Computed values

* SrCaGa₆ (#74): r²SCAN+rVV10 crystal density 5.32 g/cm3, decomposition energy ΔEd (compound minus competing phases) 26 meV per atom, cohesive energy 3.30 eV/atom, N(EF) 0.26 per eV per atom